First-principles data

La4PdCu3 (space group Pmm2) / r²SCAN / magnetization M 0.03 μB/atom
RbNa₂MnH₆ (space group P2₁/c, #14) / r²SCAN / magnetization M 0.00 μB/atom
Sr₄NiTaO₈ (space group Cmmm, #65) / r²SCAN+U / magnetization M 0.07 μB/atom
NiInHfS₃ (space group P-1, #2) / r²SCAN / magnetization M 0.17 μB/atom
La₂ScAl (space group P4mm, #99) / r²SCAN / magnetization M 0.00 μB/atom
Nb₆VSn (space group Pm-3, #200) / r²SCAN / magnetization M 0.09 μB/atom
Cr₂UVO₈ (space group Cmmm, #65) / r²SCAN+U / magnetization M 0.58 μB/atom
V₅W₄Mn (space group P4/mmm, #123) / r²SCAN / magnetization M 0.03 μB/atom
Cu3Ti2Ta2O12 (space group C2/m) / r²SCAN+U / magnetization M 0.00 μB/atom
WMnRuGa (space group F-43m, #216) / r²SCAN / magnetization M 0.00 μB/atom
ZrNiIrIn (space group F-43m, #216) / r²SCAN / magnetization M 0.00 μB/atom
Sr₂MnPaO₆ (space group I4/mmm, #139) / r²SCAN+U / magnetization M 0.00 μB/atom
Nb₂V₂GeSi (space group P4mm, #99) / r²SCAN / magnetization M 0.00 μB/atom
YbAgS2 (space group I41/amd) / r²SCAN / magnetization M 0.17 μB/atom
Rb₆Au₂O (space group P2₁/c, #14) / r²SCAN / magnetization M 0.04 μB/atom
RbFeCrTe3 (space group P21/m) / r²SCAN+rVV10 / magnetization M 0.14 μB/atom